Relaxed structures from a DFT study of P on Al's site in InAl7N8 (Cm)

They can include metastable forms and reference structures, such as a clean host or a free molecule. Learned potentials proposed many of the starting structures, and made any amorphous part.

A periodic cell (Al27In4N32P, charge -1, atomic moments summing to 0.5 μB), relaxed in r2SCAN with forces of up to 0.27 eV/Å left:
64
Lattice="-5.0701 6.3149 5.4776 5.0701 6.3149 -5.4776 -5.1002 6.3149 -5.4806" pbc="T T T"
Al 0.064 11.023 -8.227
P -2.555 12.601 -7.711
N -0.735 9.477 -7.482
Al -2.627 9.477 -7.328
Al -2.629 15.726 -7.329
N -2.808 12.601 -5.977
Al -5.106 9.439 -5.467
N 2.115 9.434 -5.481
N -3.16 9.474 -5.501
In 0.002 9.47 -5.517
In -5.008 12.6 -5.492
N -3.16 15.726 -5.502
Al -5.107 15.763 -5.469
Al 2.554 7.832 -4.56
Al -2.529 7.89 -4.58
Al -2.567 11.103 -4.634
Al -2.57 14.1 -4.625
N -0.661 7.759 -4.528
N -5.737 7.971 -4.479
N -5.738 10.88 -4.494
N -0.678 11.153 -4.491
N -5.74 14.323 -4.495
N -5.736 17.229 -4.48
N -3.089 4.589 -2.799
N 1.757 4.76 -2.762
N 1.757 7.806 -2.758
N -3.09 7.98 -2.797
Al -5.079 10.999 -2.77
Al -0.017 11.038 -2.753
Al -5.08 14.201 -2.772
Al -0.169 4.746 -2.731
Al -0.171 7.828 -2.732
Al -5.006 7.865 -2.75
N -3.168 11.01 -2.75
N -3.17 14.195 -2.742
N -5.807 9.409 -2.002
N -0.702 12.602 -1.982
Al -2.478 3.099 -1.851
N -0.833 6.287 -1.928
Al -2.48 9.475 -1.853
Al -7.585 12.601 -1.86
N -5.667 12.6 -1.861
Al -2.599 12.601 -1.889
N -0.573 3.105 -1.828
N -4.879 6.287 -1.777
Al -2.835 6.285 -1.812
N -0.575 9.468 -1.83
In -5.068 9.418 -0.039
N -2.956 9.453 -0.007
N -8.043 12.601 -0.026
Al -5.101 12.601 -0.012
N -3.15 12.6 -0.032
In 0.017 12.599 -0.022
Al -4.984 6.289 0.057
N -3.053 6.285 0.159
Al -7.599 10.996 0.897
Al -2.515 11.052 0.918
Al -2.491 4.693 0.958
N -5.752 7.737 0.989
Al -2.492 7.879 0.957
N -5.732 11.129 0.951
Al -5.087 7.851 2.725
N -3.169 4.694 2.758
N -3.168 7.878 2.758

A periodic cell (Al27In4N32P, charge -1, net moment 1 μB), relaxed in HSE06:
64
Lattice="-5.0701 6.3149 5.4776 5.0701 6.3149 -5.4776 -5.1002 6.3149 -5.4806" pbc="T T T"
Al 0.058 11.044 -8.196
P -2.529 12.631 -7.842
N -0.749 9.517 -7.436
Al -2.642 9.522 -7.285
Al -2.642 15.74 -7.285
In -5.094 6.316 -5.465
N -2.992 6.316 -5.469
Al -0.04 6.316 -5.463
N -3.165 9.497 -5.458
In 0.009 9.493 -5.485
N -3.165 15.765 -5.458
Al -5.107 9.483 -5.429
N 2.115 9.469 -5.448
Al -5.107 15.779 -5.429
N -3.03 12.631 -5.326
Al -2.541 7.915 -4.551
N -0.676 7.791 -4.512
Al 2.55 7.859 -4.538
N -5.737 8.011 -4.453
N -5.73 10.936 -4.457
Al -2.552 11.078 -4.506
Al -2.552 14.184 -4.506
N -5.73 14.325 -4.457
N -5.737 17.251 -4.453
N -0.656 11.156 -4.443
N -3.1 4.62 -2.764
N 1.737 4.795 -2.754
N 1.737 7.837 -2.754
N -3.1 8.012 -2.764
Al -0.183 4.773 -2.721
Al -5.012 7.903 -2.718
Al -0.183 7.859 -2.721
Al -5.102 11.02 -2.72
N -3.19 11.03 -2.677
Al -0.01 11.064 -2.706
Al -5.102 14.242 -2.72
N -3.19 14.232 -2.677
N -5.82 9.43 -1.958
N -0.854 6.316 -1.937
N -0.708 12.631 -1.943
Al -2.487 3.132 -1.807
N -0.58 3.145 -1.794
Al -2.861 6.316 -1.783
Al -2.487 9.5 -1.807
N -0.579 9.487 -1.794
Al -7.592 12.631 -1.819
N -5.678 12.631 -1.827
Al -2.61 12.631 -1.844
N -4.912 6.316 -1.749
In 0.017 6.316 -0.039
In -5.061 9.454 -0.008
N -2.955 9.478 0.029
N -3.167 12.631 -0.011
Al -5.016 6.316 0.099
N -3.066 6.316 0.188
Al -7.611 11.032 0.926
Al -2.519 11.088 0.939
Al -2.493 4.724 0.998
N -5.726 7.791 1.034
Al -2.493 7.908 0.998
N -5.746 11.156 0.966
N -3.165 4.722 2.802
Al -5.08 7.883 2.772
N -3.165 7.911 2.802

A periodic cell (Al27In4N32P, charge -2), relaxed in HSE06:
64
Lattice="-5.0701 6.3149 5.4776 5.0701 6.3149 -5.4776 -5.1002 6.3149 -5.4806" pbc="T T T"
Al 0.049 11.043 -8.205
P -2.485 12.63 -7.955
N -0.758 9.517 -7.438
Al -2.657 9.537 -7.296
Al -2.657 15.724 -7.296
N -3.01 6.316 -5.476
In 5.056 6.315 -5.469
N -3.172 9.498 -5.461
In 0.017 9.48 -5.489
N -3.172 15.763 -5.461
Al -5.114 9.494 -5.44
N 2.118 9.46 -5.441
Al -5.114 15.767 -5.439
N -3.085 12.63 -5.112
Al -2.559 7.916 -4.557
N -0.699 7.785 -4.524
Al 2.55 7.8 -4.515
N -5.723 8.023 -4.471
N -5.748 10.937 -4.463
Al -2.564 11.062 -4.473
Al -2.564 14.199 -4.473
N -5.748 14.323 -4.463
N -5.723 17.237 -4.471
N -0.661 11.144 -4.448
N -3.105 4.622 -2.766
N 1.712 4.729 -2.792
N 1.713 7.902 -2.792
N -3.105 8.009 -2.766
Al -0.176 4.768 -2.735
Al -5.021 7.903 -2.728
Al -0.175 7.863 -2.735
Al -5.111 11.016 -2.73
N -3.205 10.998 -2.65
Al -0.019 11.061 -2.71
Al -5.111 14.244 -2.729
N -3.205 14.263 -2.65
N -5.828 9.429 -1.96
N -0.726 12.63 -1.956
N -0.851 6.316 -1.944
Al -2.638 12.63 -1.87
Al -2.494 3.141 -1.79
N -0.592 3.144 -1.8
N -4.904 6.316 -1.761
Al -2.866 6.315 -1.786
Al -2.494 9.49 -1.79
N -0.592 9.486 -1.8
Al -7.608 12.63 -1.826
N -5.699 12.63 -1.845
N -3.21 12.63 -0.067
In 0.033 6.316 -0.048
In -5.053 9.466 -0.012
N -2.952 9.486 0.036
Al -5.127 12.63 -0.005
Al -5.048 6.315 0.086
N -3.084 6.315 0.186
Al -7.629 11.03 0.92
Al -2.506 4.719 0.997
N -5.731 7.802 1.03
Al -2.506 7.912 0.997
Al -2.52 11.146 0.963
N -5.769 11.161 0.953
N -3.177 4.726 2.805
Al -5.089 7.885 2.768
N -3.177 7.905 2.805

A periodic cell (Al27In4N32P, charge -1, net moment 1 μB), relaxed in DD-RSH-CAM with forces of up to 0.12 eV/Å left:
64
Lattice="-5.0701 6.3149 5.4776 5.0701 6.3149 -5.4776 -5.1002 6.3149 -5.4806" pbc="T T T"
Al 0.061 11.045 -8.196
P -2.545 12.631 -7.844
N -0.748 9.519 -7.438
Al -2.64 9.522 -7.285
Al -2.64 15.74 -7.285
In -5.095 6.316 -5.466
N -2.991 6.316 -5.469
Al -0.041 6.316 -5.461
N -3.164 9.499 -5.459
In 0.006 9.494 -5.485
N 2.115 9.472 -5.451
N -3.164 15.763 -5.458
Al -5.109 9.484 -5.428
Al -5.109 15.778 -5.428
N -3.042 12.631 -5.297
Al -2.54 7.914 -4.552
N -0.678 7.789 -4.511
Al 2.552 7.865 -4.546
N -5.737 8.012 -4.453
N -5.733 10.932 -4.453
Al -2.551 11.08 -4.499
Al -2.551 14.181 -4.499
N -5.733 14.329 -4.453
N -5.737 17.25 -4.453
N -0.655 11.159 -4.442
N -3.1 4.62 -2.766
N 1.738 4.799 -2.764
N 1.738 7.834 -2.764
N -3.1 8.012 -2.766
Al -0.181 4.775 -2.724
Al -5.009 7.901 -2.719
Al -0.182 7.857 -2.724
Al -5.102 11.018 -2.72
N -3.19 11.028 -2.671
Al -0.011 11.065 -2.706
Al -5.102 14.244 -2.72
N -3.19 14.234 -2.672
N -5.818 9.428 -1.96
N -0.849 6.316 -1.939
N -0.708 12.631 -1.946
Al -2.486 3.135 -1.808
N -0.58 3.147 -1.796
Al -2.863 6.316 -1.786
Al -2.486 9.497 -1.808
N -0.58 9.485 -1.796
Al -7.591 12.631 -1.817
N -5.677 12.631 -1.827
Al -2.609 12.631 -1.845
N -4.903 6.316 -1.749
In 0.008 6.316 -0.032
In -5.064 9.453 -0.008
N -2.955 9.475 0.027
N -3.164 12.631 -0.01
Al -5.012 6.316 0.097
N -3.063 6.316 0.188
Al -7.61 11.033 0.926
Al -2.517 11.082 0.931
Al -2.493 4.724 0.999
N -5.725 7.788 1.036
Al -2.493 7.908 0.999
N -5.748 11.158 0.966
N -3.165 4.721 2.803
Al -5.081 7.882 2.771
N -3.165 7.911 2.803

A periodic cell (Al27In4N32P, charge -2), relaxed in DD-RSH-CAM:
64
Lattice="-5.0701 6.3149 5.4776 5.0701 6.3149 -5.4776 -5.1002 6.3149 -5.4806" pbc="T T T"
Al 0.052 11.044 -8.206
P -2.498 12.63 -7.957
N -0.757 9.519 -7.44
Al -2.656 9.537 -7.297
Al -2.656 15.724 -7.297
N -3.008 6.316 -5.476
In 5.056 6.315 -5.468
N -3.171 9.499 -5.461
In 0.013 9.482 -5.488
N -3.171 15.762 -5.461
Al -5.115 9.493 -5.438
N 2.118 9.463 -5.445
Al -5.115 15.768 -5.438
N -3.093 12.63 -5.092
Al -2.556 7.915 -4.558
N -0.7 7.783 -4.523
Al 2.551 7.805 -4.519
N -5.723 8.025 -4.47
N -5.75 10.933 -4.46
Al -2.564 11.065 -4.468
Al -2.564 14.196 -4.468
N -5.749 14.328 -4.46
N -5.723 17.236 -4.47
N -0.66 11.148 -4.446
N -3.105 4.622 -2.768
N 1.712 4.728 -2.8
N 1.713 7.903 -2.8
N -3.105 8.009 -2.768
Al -0.174 4.769 -2.737
Al -5.018 7.902 -2.728
Al -0.174 7.862 -2.738
Al -5.111 11.015 -2.73
Al -0.02 11.063 -2.71
Al -5.111 14.246 -2.729
N -3.205 10.997 -2.646
N -3.205 14.264 -2.646
N -5.827 9.427 -1.962
N -0.726 12.63 -1.956
N -0.846 6.316 -1.947
Al -2.638 12.63 -1.869
Al -2.494 3.143 -1.791
N -0.593 3.145 -1.801
N -4.898 6.316 -1.762
Al -2.867 6.315 -1.789
Al -2.494 9.488 -1.791
N -0.593 9.486 -1.801
Al -7.607 12.63 -1.825
N -5.699 12.63 -1.844
N -3.208 12.63 -0.066
In 0.026 6.316 -0.041
In -5.056 9.464 -0.01
N -2.952 9.483 0.033
Al -5.128 12.63 -0.004
Al -5.043 6.315 0.086
N -3.08 6.315 0.185
Al -7.626 11.031 0.92
Al -2.505 4.718 0.997
N -5.73 7.798 1.031
Al -2.505 7.913 0.997
Al -2.519 11.141 0.958
N -5.77 11.163 0.954
N -3.177 4.726 2.804
Al -5.09 7.883 2.767
N -3.177 7.905 2.804
